First-principles data

crystal; space group; method; λep
PbInTe2; R-3m; linear response in PBEsol; 0.81
TiSi (titanium monosilicide); No. 63; linear response in PBEsol; 0.14
ZrAu2Cd; No. 225; linear response in PBEsol; 0.51
fluorite-type lutetium dihydride; -; linear response in PBEsol; 0.26